crystal, symmetry, system, theory, remark, Fermi contact term for ⁶⁹Ga [MHz], axial hyperfine coupling constant b of ⁶⁹Ga (with A∥ = a + 2b) [MHz]
wurtzite GaN, P63mc, "Al on Ga's site next to Mn on Ga's site, charge 0, spin 2, about Cs symmetry, nucleus: Ga with 4 N at 1.94 to 1.95 Å, 3.2 Å from the atom with the most spin, mean of 2 alike", PBEsol on HSE06 geometries, the isotropic part lacks core polarization, 21.1, 1.48